Calculated properties

At the DFT-r2SCAN level, chalcopyrite Ga₀.₅Al₀.₅P ((001) biaxial strain, ε∥ = +3%, ε⊥ = 0) shows a strain energy Es of 21.59 meV/atom and a mean biaxial stress (tension positive) of 5.410 GPa. At the PET-MAD-S 1.6 (machine-learned potential) level, cubic ZnS (+1.6% isotropic strain within the (110) plane) shows a strain energy Es of 4.374 meV/atom and a mean biaxial stress (tension positive) of 2.223 GPa. At the PET-OMat-S (machine-learned potential) level, Rh₁₀SnPb (space group C2/m) (+1% axial strain in the [100] direction) shows a strain energy Es of 0.894 meV/atom and a uniaxial stress (tension positive) of 1.867 GPa. According to EAM (force field), CsCl-type AuMg (+1.5% isotropic strain within the (001) plane) has a strain energy Es of -1.373 meV/atom and a mean biaxial stress (tension positive) of -0.729 GPa. At the DFT-PBEsol level, tetragonal YOF (shear strain of +4.5% between the [110] and [001] directions) shows a strain energy Es of 2.866 meV/atom and a shear stress component of 1.550 GPa. According to DFT-r2SCAN, MgCO₃ (space group P321) (-2% axial strain in the [0001] direction) has a strain energy Es of 2.114 meV/atom and a uniaxial stress (tension positive) of -3.228 GPa. According to SevenNet-l3i5 (machine-learned potential), H₂CdO₂ (space group Cm) (+3% isotropic strain within the (001) plane) has a strain energy Es of 3.555 meV/atom and a mean biaxial stress (tension positive) of 1.709 GPa. At the rVV10 level, InGa₃Te₂Se₂ (space group R3m) (+0.5% isotropic strain within the (0001) plane) shows a strain energy Es of 0.342 meV/atom and a mean biaxial stress (tension positive) of 0.367 GPa. At the DFT-r2SCAN level, BeZnS₂ (space group P4̄m2) (uniaxially strained by +3% along [001], zero transverse strain) shows a strain energy Es of 5.757 meV/atom and a uniaxial stress (tension positive) of 3.891 GPa. According to DFT-HSE06, TaVTi₄Ga₂ (space group I4/mmm) (+2% isotropic strain within the (001) plane) (remark: doubtful) has a strain energy Es of -0.177 meV/atom and a mean biaxial stress (tension positive) of -0.360 GPa. At the PET-OMAD-S (machine-learned potential) level, TiGeO₄ (space group I4̄m2) (+2% isotropic strain within the (001) plane) shows a strain energy Es of 7.425 meV/atom and a mean biaxial stress (tension positive) of 5.280 GPa. According to PET-MAD-S 1.6 (machine-learned potential), beta-TaNO (space group P2₁/c) (+2% isotropic strain within the (001) plane) has a strain energy Es of 14.04 meV/atom and a mean biaxial stress (tension positive) of 10.27 GPa.